| crystal | case | method | remark | result |
|---|---|---|---|---|
| the aqueous cleavage of the B-O bond of B(OH)2-OSi(OH)3 (a cluster model of borosilicate glass) by HF2⁻ with NH4⁺ | 3 further explicit waters, etchant at 1 mol/L, its parts already together, associative path | r2SCAN-D4/SMD//B3LYP-D4 | this method missed its lab check; the change with temperature is unreliable | log10 of the Eyring rate per bond in s⁻¹ (80 °C, 1 mol/L of preassociated etchant) 6.5 |
| cleavage of the Si–O bond by H$_{3}$PO$_{4}$ in water for the Si(OSiH$_{3}$)$_{3}$-OSiH$_{3}$ cluster model of SiO$_{2}$ | 3 additional explicit water molecules, 1 M etchant, associative mechanism | LC-ωPBE-D3(BJ)/SMD//B3LYP-D4 | this method missed its lab check; the change with temperature is unreliable | log10 of the Eyring rate per bond in s⁻¹ (80 °C, 1 mol/L of etchant) -0.2; log10 of the Eyring rate per bond in s⁻¹ (160 °C, 1 mol/L of etchant) 0.0 |
| the aqueous oxidation of the Si-Ge bond of Si(GeH3)(OH)2-GeH3 (a cluster model of SiGe) by H2SO5 | 3 further explicit waters, etchant at 1 mol/L, its parts already together, one-step oxidation | PBE0-D3(BJ)/SMD//B3LYP-D4 | this method missed its lab check; the change with temperature is unreliable; a structure keeps a stray imaginary mode; ωB97M-V's barriers for Ge and SiGe are far above those from measured etch rates | log10 of the Eyring rate per bond in s⁻¹ (80 °C, 1 mol/L of preassociated etchant) -0.4; log10 of the Eyring rate per bond in s⁻¹ (130 °C, 1 mol/L of preassociated etchant) 0.1 |
| the aqueous cleavage of the Si-O bond of Si(OH)3-OSiF3 (a cluster model of SiO2) by HF2⁻ | 3 further explicit waters, etchant at 1 mol/L, associative path | LC-ωPBE-D3(BJ)/SMD//B3LYP-D4 | this method missed its lab check; the change with temperature is unreliable | log10 of the Eyring rate per bond in s⁻¹ (80 °C, 1 mol/L of etchant) 5.6 |
| the aqueous cleavage of the Si-Cl bond of Si(OSiH3)3-Cl (a cluster model of SiO2 with leftover Cl) by HF | 3 further explicit waters, etchant at 1 mol/L, direct path with no adduct | ωB97M-V/C-PCM//B3LYP-D4 | this method missed its lab check; the change with temperature is unreliable | log10 of the Eyring rate per bond in s⁻¹ (80 °C, 1 mol/L of etchant) 1.9 |
| the aqueous cleavage of the Si-C bond of SiF3-CH3 (a cluster model of a low-k organosilicate) by F⁻ | 3 further explicit waters, etchant at 1 mol/L, associative path | DLPNO-CCSD(T)/CBS//B3LYP-D4 plus ωB97M-V/SMD solvation | this method missed its lab check; the change with temperature is unreliable | log10 of the Eyring rate per bond in s⁻¹ (80 °C, 1 mol/L of etchant) -8.7 |
| the aqueous cleavage of the Si-O bond of Si(OSiH3)2(CH3)-OSiH3 (a cluster model of a low-k organosilicate) by OH⁻ with N(CH3)4⁺ | 3 further explicit waters, etchant at 1 mol/L, its parts already together, associative path | LC-ωPBE-D3(BJ)/SMD//B3LYP-D4 | this method missed its lab check; the change with temperature is unreliable | log10 of the Eyring rate per bond in s⁻¹ (80 °C, 1 mol/L of preassociated etchant) 2.4 |
| cleavage of the Sn–O bond by aqueous F⁻ in the Sn(OH)$_{3}$-OSn(OH)$_{3}$ cluster model of SnO$_{2}$ | 1 further explicit water, etchant at 1 mol/L, a path on which the metal first binds the new group | PBE0-D3(BJ)/SMD//B3LYP-D4 | this method missed its lab check; the change with temperature is unreliable; the metal has fewer neighbors than in many solids, so may react far more easily than its film; the metal may hold too few waters; with so few waters the separated reactants lie too high, so the etchant seems too reactive; ωB97M-V's barriers on metals are below measured ones; forms with a further bridge, which can be much lower, were left out | log10 of the Eyring rate per bond in s⁻¹ (80 °C, 1 mol/L of etchant) 3.6 |
| aqueous-phase hydrolysis of the Ge-O linkage by H$_{3}$O⁺ in the Ge(OH)$_{3}$-OGe(OH)$_{3}$ cluster representing GeO$_{2}$ | 3 additional explicit water molecules, 1 M etchant, associative mechanism | LC-ωPBE-D3(BJ)/SMD//B3LYP-D4 | this method missed its lab check; the change with temperature is unreliable; probably too high, as the hydronium must stay beside the bond | log10 of the Eyring rate per bond in s⁻¹ (80 °C, 1 mol/L of etchant) 2.2; log10 of the Eyring rate per bond in s⁻¹ (160 °C, 1 mol/L of etchant) 2.0 |
| aqueous cleavage of the Si-H bond of SiH(SiH3)2-H (a cluster model of silicon) by HF2⁻ with NH4⁺ | 1 M pre-complexed etchant, +3 explicit H2O, associative route | DLPNO-CCSD(T)/CBS//B3LYP-D4 plus ωB97M-V/SMD solvation | this method missed its lab check; the change with temperature is unreliable | log10 of the Eyring rate per bond in s⁻¹ (80 °C, 1 mol/L of preassociated etchant) -2.5 |
| HF$_{2}$⁻-induced Si–Si cleavage of SiH(SiH$_{3}$)$_{2}$-SiH$_{3}$ in water (cluster model for Si) | 3 additional explicit water molecules, 1 M etchant, associative mechanism | ωB97M-V/C-PCM//B3LYP-D4 | this method missed its lab check; the change with temperature is unreliable | log10 of the Eyring rate per bond in s⁻¹ (80 °C, 1 mol/L of etchant) -5.2 |
| cleavage of the Al–N bond by aqueous Cl⁻ in the Al(OH)$_{2}$(H$_{2}$O)-NHAl(OH)$_{2}$(H$_{2}$O) cluster model of AlN | 1 M etchant, 3 more waters treated explicitly, bond from the metal to the incoming group forms first | ωB97M-V/C-PCM//B3LYP-D4 | this method missed its lab check; the change with temperature is unreliable; the metal has fewer neighbors than in many solids, so may react far more easily than its film; the metal may hold too few waters; ωB97M-V's barriers on metals are below measured ones; forms with a further bridge, which can be much lower, were left out | log10 of the Eyring rate per bond in s⁻¹ (80 °C, 1 mol/L of etchant) 5.1 |
| wet-etch step in which aqueous H$_{3}$O⁺ hydrolyzes the Si-C bond of a Si(OH)$_{3}$-CH$_{2}$SiH$_{3}$ cluster representing SiC or SiCO | dissociative reaction path, 1 M etchant, 2 added explicit waters | LC-ωPBE-D3(BJ)/SMD//B3LYP-D4 | this method missed its lab check; the change with temperature is unreliable; probably too high, as the hydronium must stay beside the bond | log10 of the Eyring rate per bond in s⁻¹ (80 °C, 1 mol/L of etchant) -10.9; log10 of the Eyring rate per bond in s⁻¹ (160 °C, 1 mol/L of etchant) -8.1 |
| aqueous etch step in which H2O, aided by H$_{3}$PO$_{4}$, breaks the Si-N bond of SiF-NH at one corner of the silicon nitride model cage Si$_{4}$(NH)$_{6}$ with H on the other corners | 3 additional explicit water molecules, 1 M etchant, associative mechanism | LC-ωPBE-D3(BJ)/SMD//B3LYP-D4 | this method missed its lab check; the change with temperature is unreliable; ωB97M-V's Si-N barriers are far below those from measured etch rates | log10 of the Eyring rate per bond in s⁻¹ (80 °C, 1 mol/L of etchant) 9.4; log10 of the Eyring rate per bond in s⁻¹ (160 °C, 1 mol/L of etchant) 8.4 |
| aqueous cleavage of the Si-O bond of Si(OSiH3)2(CH3)-OSiH3 (a cluster model of a low-k organosilicate) by HO2⁻ (keeping its O-O bond) | 3 additional explicit water molecules, 1 M etchant, associative mechanism | r2SCAN-D4/SMD//B3LYP-D4 | this method missed its lab check; the change with temperature is unreliable | log10 of the Eyring rate per bond in s⁻¹ (80 °C, 1 mol/L of etchant) 3.2 |
| Si–O cleavage by HF at Si(OH)$_{2}$-O in the Si(OH)$_{2}$O(SiH$_{2}$O)$_{2}$ ring (strained-SiO$_{2}$ cluster model, aqueous) | 3 additional explicit water molecules, 1 M etchant, associative mechanism | r2SCAN-D4/SMD//B3LYP-D4 | this method missed its lab check; the change with temperature is unreliable | log10 of the Eyring rate per bond in s⁻¹ (80 °C, 1 mol/L of etchant) 4.5 |
| breaking of the Si-N bond by NH$_{2}$O⁻(aq) in SiN_x modeled as the cluster Si(OH)$_{3}$-NH$_{2}$ | 3 additional explicit water molecules, 1 M etchant, associative mechanism | DLPNO-CCSD(T)/CBS//B3LYP-D4 plus ωB97M-V/SMD solvation | this method missed its lab check; the change with temperature is unreliable; ωB97M-V's Si-N barriers are far below those from measured etch rates | log10 of the Eyring rate per bond in s⁻¹ (80 °C, 1 mol/L of etchant) 6.1 |
| oxidative attack of HO$_{2}$⁻ on the Si–Si bond of the Si(SiH$_{3}$)(OH)$_{2}$–SiH$_{3}$ cluster model of Si in water | with 3 extra water molecules treated explicitly, 1 mol L⁻¹ etchant, oxidation via a multistep mechanism | r2SCAN-D4/SMD//B3LYP-D4 | this method missed its lab check; the change with temperature is unreliable | log10 of the Eyring rate per bond in s⁻¹ (80 °C, 1 mol/L of etchant) 7.7 |
| aqueous cleavage of the Si-N bond of Si(NH2)2(OH)-NHSiH3 (a cluster model of silicon nitride) by water (helped by acetic acid) | 3 additional explicit water molecules, 1 M etchant, associative mechanism | ωB97M-V/C-PCM//B3LYP-D4 | this method missed its lab check; the change with temperature is unreliable; probably overstates the barrier, as another protonated group would leave first; ωB97M-V's Si-N barriers are far below those from measured etch rates | log10 of the Eyring rate per bond in s⁻¹ (80 °C, 1 mol/L of etchant) 6.4 |
| the aqueous oxidation of the Si-Si bond of Si(SiH3)2(OH)-SiH3 (a cluster model of silicon) by H2SO5 | 3 further explicit waters, etchant at 1 mol/L, its parts already together, multistep oxidation | r2SCAN-D4/SMD//B3LYP-D4 | this method missed its lab check; the change with temperature is unreliable | log10 of the Eyring rate per bond in s⁻¹ (80 °C, 1 mol/L of preassociated etchant) 1.0; log10 of the Eyring rate per bond in s⁻¹ (130 °C, 1 mol/L of preassociated etchant) 1.3 |
| the aqueous cleavage of the Si-C bond of Si(OH)3-CH3 (a cluster model of a low-k organosilicate) by HF with H3O⁺ | 3 further explicit waters, etchant at 1 mol/L, its parts already together, associative path | LC-ωPBE-D3(BJ)/SMD//B3LYP-D4 | this method missed its lab check; the change with temperature is unreliable | log10 of the Eyring rate per bond in s⁻¹ (80 °C, 1 mol/L of preassociated etchant) -12.5 |
| the aqueous cleavage of the Si-C bond of Si(OH)3-CH2Cl (a cluster model of a low-k film, as made or after a plasma) by F⁻ | 3 further explicit waters, etchant at 1 mol/L, associative path | PBE0-D3(BJ)/SMD//B3LYP-D4 | this method missed its lab check; the change with temperature is unreliable | log10 of the Eyring rate per bond in s⁻¹ (80 °C, 1 mol/L of etchant) -7.4 |
| oxidation of the In–P bond in the InP cluster model In(OH)$_{2}$(H$_{2}$O)-PH$_{2}$ by Cl$_{2}$ in aqueous solution | with 3 extra water molecules treated explicitly, 1 mol L⁻¹ etchant, oxidation via a multistep mechanism | LC-ωPBE-D3(BJ)/SMD//B3LYP-D4 | this method missed its lab check; the change with temperature is unreliable; rough, as its top isn't a saddle; the metal has fewer neighbors than in many solids, so may react far more easily than its film; the metal may hold too few waters; ωB97M-V's barriers on metals are below measured ones | log10 of the Eyring rate per bond in s⁻¹ (80 °C, 1 mol/L of etchant) 10.1 |
| aqueous cleavage of the Si-C bond of Si(OH)3-C2H5 (a cluster model of a low-k film, as made or after a plasma) by OH⁻ | 3 additional explicit water molecules, 1 M etchant, associative mechanism | ωB97M-V/C-PCM//B3LYP-D4 | this method missed its lab check; the change with temperature is unreliable | log10 of the Eyring rate per bond in s⁻¹ (80 °C, 1 mol/L of etchant) -7.9 |